When F⁻-assisted Ge–Si bond oxidation by H$_{2}$O$_{2}$ in water for the GeH(OH)$_{2}$-SiH$_{3}$ cluster model of SiGe (nonconcerted oxidation, 3 additional explicit H₂O, 1 M preformed etchant complex) is calculated with ωB97M-V/C-PCM//B3LYP-D4 (remark: this method missed its lab check), the Gibbs energy of the fifth transition state relative to the separated reactants (Ge-O forms, O-O breaks and 2 H transfers, 25 °C) is 46.9 kJ/mol and the G$_{rel}$ of the product complex (25 °C, reference: infinitely separated reactants) is -452.6 kJ mol⁻¹.